First-principles data

1. isolated Ni adatom on Pt(100): DFT-PBEsol (remark: the same calculation in r2SCAN+rVV10 missed its lab check on barriers) hopping diffusion barrier in the easiest direction 1.062 eV, barrier for exchange with a surface atom 0.729 eV
2. V2AlC (P63/mmc), Hf migration by the vacancy mechanism, on Al's site, paired with a vacancy of Al: RPBE on r2SCAN geometries (remark: not checked against measurements; activation energies built on it missed their lab check) migration barrier (within the (001) plane) 0.87 eV, top of the highest hop in which the guest moves (above the lowest guest-vacancy pair) 0.87 eV